First-principles data

DFT-r2SCAN gives Sc₃BO₆ (Cmc2₁, orthorhombic) an isochoric specific heat at 298 K of 0.701 J/(g K).

r2SCAN+U predicts that Fe₂SiO₄ (R-3, rhombohedral) (at 600 K) has an isochoric heat capacity of 3.74 MJ/(m³ K).

DFT-r2SCAN gives hexagonal GaTe a band edge's slope at 300 K (conduction edge at a fixed lattice) of -0.23 meV/K, a band edge's zero point shift (conduction edge at a fixed lattice) of -18 meV and a band edge's shift at 300 K (conduction edge at a fixed lattice) of -74 meV.

DFT-r2SCAN gives K₅ThF₉ (Cmc2₁, orthorhombic) an electron Frohlich coupling of 5.55 and a mean longitudinal polar phonon of 36 meV.